Ta4Ga2N (space group Pbam, no. 55), (1 0 0) surface plane, 3.6 Å film by HSE12s -> mean density of states in a window of roughly ±0.2 eV centred on EF 0.888 states/eV per atom
Ca6HfSe2S6 (space group Fm-3m, no. 225) by DFT-HSE06 -> E_f -2.16 eV atom⁻¹
Cd2Zn2Se3Te (space group Pm, no. 6), Te_Zn^0 (site 2 of 4), 32-atom cell, from the pure elements by DFT-HSE06 (remark: doubtful: it includes the strain energy of another functional's geometry) -> formation enthalpy 3.49 eV
GaAlBAs3 (space group Cm, no. 8), (0 1 0) surface plane, 9.4 Å film by DFT-HSE06 -> average nearest-neighbor distance 2.195 Å, separation of the film's two opposite outermost atomic planes 8.084 Å, separation of the closest pair of atoms 2.029 Å
antiferrodistortive SrTiO3, N_O (6-fold site), 1 in 24 by r2SCAN+D3(BJ) -> M_tot per cell 1 μB, maximum spin magnetic moment on a single atom 0.555 μB
Sr2In2Al (space group C2/m, no. 12) by DFT-PBEsol -> Debye temperature from elastic wave velocities 238.1 K
Ba4Nb3O10 (space group I4/mmm, no. 139), V_O^0 (site 2 of 4), 34-atom cell by DFT-r2SCAN -> average displacement of first-nearest-neighbor atoms away from the defect site 0.030 Å, largest displacement of a host atom 0.036 Å
Sc3ZnAl2 (space group P4/mmm, no. 123), Li_Zn, 1 in 4 by AM05 (remark: doubtful: it includes the strain energy of another functional's geometry) -> ΔE_sub 0.87 eV
TiNi3Zn2 (space group P4/mmm), (110) surface, 7.7 Å film by DFT-r2SCAN -> surface energy γ 1.81 J/m^2
Hf2Sb (space group I4/mmm, no. 139), Cd_Sb, 1 in 16 by optB88-vdW (remark: doubtful: it includes the strain energy of another functional's geometry) -> ΔE_sub 0.98 eV
Ag2SiS3 (space group Cc, no. 9) by DFT (LDA) -> calculated width of the largest electronic gap close to EF 1.132 eV, calculated ε(lowest unoccupied) − ε(highest occupied) 1.132 eV
Y4SnSbSeS (space group P2/m, no. 10) by DFT-PBEsol -> E_f -1.47 eV atom⁻¹
RuCoNi (space group C2/m), (100) surface, 15.7 Å film by SOGGA (remark: doubtful) -> electron work function 4.53 eV
Mg4Au3As (space group R-3m, no. 166), Zn_Au (14-fold site), 1 in 12 by DFT-r2SCAN -> mean density of states in a window of roughly ±0.4 eV centred on EF 0.255 states/eV per atom
CrPt2Au (space group P4/mmm, no. 123), Zn_Pt, 1 in 16 by DFT-PBEsol -> ΔE_sub -0.19 eV
Pd4Au3Al (space group I4/mmm, no. 139) by BEEF-vdW (remark: doubtful: it includes the strain energy of another functional's geometry) -> E_f -0.33 eV atom⁻¹
VNbCSn (space group P-3m1, no. 164), Zr_V, 1 in 8 by r2SCAN+rVV10 -> ΔE_sub -0.62 eV
Ti5Se4 (space group I4/m), Te substituting for Se, 1 in 12 by DFT-HSE06 -> mean density of states in a window of roughly ±0.4 eV centred on EF 0.540 states/eV per atom
hexagonal CdSe, Ti_Cd, 12.5% Ti by BEEF-vdW -> calculated width of the largest electronic gap close to EF 1.031 eV, calculated ε(lowest unoccupied) − ε(highest occupied) 0.000 eV [lab value: undoped CdSe (P63mc): band gap = 1.8 eV (295 K)]
Sr2RuNbO6 (space group Fm-3m, no. 225) by DFT-PBEsol -> mean density of states in a window of roughly ±0.4 eV centred on EF 0.364 states/eV per atom, spin polarization ratio near the Fermi energy -26.99 %, maximum spin magnetic moment on a single atom 0.561 μB
MgBe2P2 (space group P-3m1, no. 164), (11-20) surface plane, 10.9 Å film by HSEsol -> calculated minimum direct band gap 1.741 eV
Ti2MoPd (space group Fm-3m), neutral Pd vacancy, 32-atom cell, from the pure elements by DFT-PBEsol -> formation enthalpy 3.51 eV
Ca2HgBr6 (space group C2/m, no. 12), Hg_Ca^0, 27-atom cell, from the pure elements by r2SCAN+D4 (remark: doubtful: it includes the strain energy of another functional's geometry) -> formation enthalpy 5.42 eV
InGa7Al2As2Sb8 (space group Pm, no. 6) by PET-OMat-S+D3(BJ) (machine-learned potential) -> E_f -0.09 eV atom⁻¹
BaHgSe2 (space group Pmc21, no. 26), Cl_Se (site 4 of 4), 1 in 16 by DFT-HSE06 (remark: doubtful) -> M_tot per cell 0.000 μB, maximum spin magnetic moment on a single atom 0.000 μB
CdHgZn2Te4 (space group Cm), Al substituting for Hg, 1 in 4 by DFT-r2SCAN -> length of lattice vector a 16.48 Å, unit-cell parameter b 4.459 Å, lattice constant c 7.808 Å, mean distance between the dopant and its 4 nearest neighbours 2.676 Å, change in cell volume per atom -0.271 %
Li2TeF6 (space group P-31m, no. 162) by DFT-r2SCAN -> direction-averaged hole mass mh (harmonic mean) 1.416 m_0, isotropic shear modulus μ (Hill approximation) 34.87 GPa, isotropic Young's modulus in the Voigt–Reuss–Hill (VRH) scheme 88.06 GPa, C11 98.85 GPa, C12 34.19 GPa
Ca2LaYGa4Si3Ge (space group Cm, no. 8) by DFT-HSE06 -> atomic volume 21.9 Å3/atom
GdCuOSe (space group P4/nmm) by TASK -> maximum spin magnetic moment on a single atom 6.747 μB
beta-NiC2O4, V_Ni^0, 28-atom cell by PBEsol+SOC (remark: not the ground state) -> M_tot per cell 3.999 μB, maximum spin magnetic moment on a single atom 1.208 μB, largest orbital moment magnitude on any atom 0.118 μB
Rb3SbF6 (space group R3, no. 146), Hf_Sb, 1 in 4 by DFT-HSE06 (remark: doubtful) -> M_tot per cell 1 μB
InGa2AlP4 (space group P3m1), (11-20) surface, 7.8 Å film by DFT-PBEsol -> surface energy γ 0.71 J/m^2